Calculations on HfTiZr2S8 (C2) with DD-r²SCANH yield a computed smallest direct gap of 1.498 eV.
With DFT (r2SCAN), we obtain for monoclinic K₄Pt₂Te₃Se (Cm) (+1.6% (100) biaxial strain, out-of-plane dimension fixed) an average nearest-neighbour interatomic distance of 2.944 angstrom, a shortest center-to-vertex distance in the Pt coordination polyhedron of 2.538 angstrom and a longest Pt bond length in the first coordination shell of 2.673 angstrom.